1. α-quartz SiO2 (P3221, No. 154), V_O–F_O center, charge 0, spin 1/2, about C1 symmetry, nucleus: F with 1 Si at 1.59 Å, part of the defect, 2.83 Å from the atom with the most spin: HSE06 hybrid DFT Voronoi spin population of the atom 0.012 electrons, p-orbital spin population in the atom's PAW sphere 0.002 electrons
2. HfO2 (Pca21, No. 29), V_Hf center, charge -3, spin 1/2, about C1 symmetry, nucleus: Hf with 7 O at 2.00 to 2.27 Å, 2.12 Å from the atom with the most spin: HSE06 hybrid DFT (remark: this charge is never the stable one; the electron may be partly the host's own) Voronoi spin population of the atom -0.009 electrons, spin-up minus spin-down s occupation in the atom's PAW sphere -0.001 electrons, atomic d spin population ρd (PAW sphere) -0.009 electrons
3. Si, In_Si–Al_Si center, charge -1, spin 1/2, about C3v symmetry, nucleus: Si with 4 Si at 2.35 to 2.36 Å, 5.81 Å from the atom with the most spin, mean of 3 alike: PBEsol on HSE06 geometries Voronoi spin population of the atom 0.013 electrons
4. beta-Si3N4 (P63/m), Zr on Si's site, charge -1, spin 1/2, about Cs symmetry, nucleus: Si with 4 N at 1.65 to 1.75 Å, 3.06 Å from the atom with the most spin, mean of 2 alike: HSE06 hybrid DFT Voronoi spin population of the atom 0.012 electrons, spin-up minus spin-down s occupation in the atom's PAW sphere 0.005 electrons, p-orbital spin population in the atom's PAW sphere 0.007 electrons, atomic d spin population ρd (PAW sphere) 0.001 electrons
5. HfZrO4 (Pc, No. 7), Fe_Hf center, polar orthorhombic phase, Hf and Zr in alternate (001) planes, charge +2, spin 2, about C1 symmetry, nucleus: O with 1 Fe at 1.79 Å, 1 Zr at 2.53 Å and 1 Hf at 2.78 Å, 1.79 Å from the atom with the most spin: r²SCAN on HSE06 geometries (remark: a lower, rearranged state exists; the ground state is unsure) Voronoi spin population of the atom 0.762 electrons
6. rutile SnO2, V_Sn–V_O center, charge -1, spin 1/2, about C1 symmetry, nucleus: Sn with 6 O at 1.93 to 2.13 Å, 2.09 Å from the atom with the most spin: HSE06 hybrid DFT Voronoi spin population of the atom -0.005 electrons, spin-up minus spin-down s occupation in the atom's PAW sphere -0.004 electrons, p-orbital spin population in the atom's PAW sphere -0.007 electrons, atomic d spin population ρd (PAW sphere) -0.001 electrons, f-orbital spin population in the atom's PAW sphere 0.002 electrons
7. 4H-SiC, O_C–N_C center, 4H polytype, charge 0, spin 1/2, on the hexagonal site of C and the quasi-cubic site of C, about Cs symmetry, nucleus: Si with 4 C at 1.87 to 1.90 Å, 3.1 Å from the atom with the most spin, mean of 2 alike: PBEsol on HSE06 geometries (remark: this charge is never the stable one) Voronoi spin population of the atom 0.012 electrons
8. monoclinic Ga2O3, N_i center, charge +1, spin 1, about Cs symmetry, nucleus: Ga with 5 O at 1.91 to 2.09 Å and 1 N at 2.04 Å, 2.04 Å from the atom with the most spin, mean of 2 alike: r²SCAN on HSE06 geometries Voronoi spin population of the atom 0.036 electrons